Calculated properties

When ZrCaGeO5 (P-1) is calculated with r²SCAN, the direction-averaged optical dielectric constant is 3.638 and the mean long-wavelength refractive index is 1.907.